Simulation summary

formula & space group & method & remark & formation energy [eV per atom] \\
\hline
YInCu₂Te₄ & P2/m, No. 10 & AM05 & - & -0.46 \\
PdNi₂Sn & P4/mmm, No. 123 & RPA@r2SCAN & doubtful: it includes the strain energy of another functional's geometry & -0.32 \\